Computed values

Within BEEF-vdW, tetragonal Rh4Co5 (space group I4/mmm) is found to have a density of states within about 0.4 eV of the Fermi level of 1.422 states/eV per atom, a spin polarisation near the Fermi level of -27.41 % and a largest spin moment on one atom of 1.788 μB.

Within N12, orthorhombic HfTiZr2Co2Si4 (space group C222) is found to have a net moment of 0.17 μB/atom.

Within r²SCAN, the point defect Sn(Bi) in monoclinic GdBiO4 (space group C2/c) (1 in every 4 substituted) is found to have a substitution energy of -0.92 eV.

rhombohedral Pd8AuSn6 (0001) (space group R-3) (10.9 Å thick film) was studied in HSE06, where its computed band gap equals 0.00 eV.

The point defect Cu(i)^{0} in monoclinic In2Ga3As4Sb (space group Cm) (30 atoms per supercell, pure elements as reference) was studied in LDA (remark: doubtful: it includes the strain energy of another functional's geometry), where its defect formation energy equals 1.44 eV.

Within rev-vdW-DF2, the point defect Nb(Ir) in tetragonal Ir (iridium) (space group I4/mmm) (1 in every 36 substituted) is found to have a density of states within about 0.4 eV of the Fermi level of 0.938 states/eV per atom.

Within r²SCAN, the point defect Ga(As)^{0} (next to 4 Ga) in triclinic Ga3BNAs3 (space group P1) (calculated in a cell of 32 atoms) is found to have a density of states within about 0.4 eV of the Fermi level of 0.124 states/eV per atom.

Within HSE06, a (010) slab of Ru2CuAl3 (~12 Å thick ({110} of the parent cubic lattice), outermost Ru replaced by Co) is found to have a density of states within about 0.2 eV of the Fermi level of 0.223 states/eV per atom, a spin polarisation near the Fermi level of 39.13 % and a largest spin moment on one atom of 1.760 μB.

Within r²SCAN, orthorhombic Ag2SiSe3 (010) (space group Cmc21) (10.8 Å thick film) is found to have an electron affinity of 4.10 eV.

Ti2NiPtAl10 (space group I4/mmm) was studied in PBEsol, where its volume equals 15.7 Å³/atom.

The (110) surface of Ca3CuN2O (space group P4/mmm) (9.8 Å film) was studied in HSE06, where its density of states within about 0.2 eV of the Fermi level equals 0.357 states/eV per atom.

Within WC, orthorhombic WPt2 (001) (space group Cmcm) (4.5 Å thick film) is found to have a work function of 5.21 eV.

tetragonal Mn2AlZn (space group P4/mmm) was studied in PBEsol+DMFT, where its largest lasting moment of a d shell in the paramagnet equals 2.863 μB and its largest instantaneous moment of a d shell equals 3.172 μB.

Within LAK, tetragonal Ti5S4 (space group I4/m) is found to have a density of states within about 0.4 eV of the Fermi level of 0.715 states/eV per atom.

Within PBEsol, monoclinic Nb2CrMn3Ru6 (space group C2/m) is found to have a density of states within about 0.4 eV of the Fermi level of 0.848 states/eV per atom, a spin polarisation near the Fermi level of 52.00 %, a largest spin moment on one atom of 3.204 μB and an energy of mixing from NbMnRu2 and CrMnRu2 in the P4/mmm structure of 17.46 meV/atom.

rhombohedral Sc4RuZnGa2 (space group R-3m) was studied in HSE06, where its computed band gap equals 0.00 eV.

tetragonal BaInP (space group P4/nmm) was studied in HSE06 (remark: doubtful: it includes the strain energy of another functional's geometry), where its energy of formation equals -0.77 eV/atom.

Within PET-OMAD-S (machine-learned potential), orthorhombic Pt2CuAl (space group Pmmm) is found to have a volume of 13.6 Å³/atom.

Within vdW-DF2, the (10-10) surface of Ru3PtGa4 (space group R-3m) (3.7 Å film) is found to have a density of states within about 0.2 eV of the Fermi level of 0.669 states/eV per atom.

Within LDA, the point defect Ga(Cu) in B2 PdCu (12.5% Ga-doped) is found to have a density of states within about 0.4 eV of the Fermi level of 0.463 states/eV per atom.

Within PBEsol, orthorhombic Li2AgI3 (space group Cmc21) is found to have a mean electronic relative permittivity of 3.859 and a long-wavelength refractive index (mean over directions) of 1.964.

Within BEEF-vdW, the point defect Br(Se) in tetragonal Sc5Se4 (space group I4/m) (1 in every 12 substituted) (remark: doubtful: it includes the strain energy of another functional's geometry) is found to have a substitution energy of 1.27 eV.

tetragonal CaIrSn (100) (space group P4/nmm) (8.8 Å thick film) was studied in TASK, where its density of states within about 0.2 eV of the Fermi level equals 0.312 states/eV per atom.

Within BLYP, tetragonal V3Cu2 (space group I4/mmm) is found to have a density of states within about 0.2 eV of the Fermi level of 0.754 states/eV per atom.

The (11-20) surface of InAl3N2P2 (space group P3m1) (3.5 Å film) was studied in HSEsol, where its electron affinity equals 3.61 eV.

Vanadium substituting for Ir in cubic Nb3Ir (space group Pm-3n) (1 in every 8 substituted) was studied in vdW-DF3-opt2, where its density of states within about 0.4 eV of the Fermi level equals 0.808 states/eV per atom.

The point defect Ti(Ta)^{0} in trigonal TiTaC (space group P3m1) (calculated in a cell of 27 atoms) was studied in PBEsol, where its density of states within about 0.4 eV of the Fermi level equals 0.763 states/eV per atom.

Within r²SCAN, a (010) slab of Pd5Ag (thickness of about 12 Å, with substitution of the outermost Pd by Au) is found to have a density of states within about 0.2 eV of the Fermi level of 0.950 states/eV per atom.

Within MS-B86bl, Zr2Ta2MoC5 (space group C2/m) is found to have a density of states within about 0.4 eV of the Fermi level of 0.283 states/eV per atom.

The point defect Ir(Rh) in cubic YRhPdIn (space group F-43m) (1 in every 8 substituted) was studied in r²SCAN, where its substitution energy equals 0.31 eV.

Within MS-PBEl, tetragonal HfIr2In (100) (space group I4/mmm) (6.4 Å thick film) is found to have a density of states within about 0.2 eV of the Fermi level of 0.751 states/eV per atom.

rhombohedral BaCaBiBr (space group R-3m) was studied in r²SCAN+rVV10, where its hole mass (harmonic mean over directions) equals 1.481 m_e.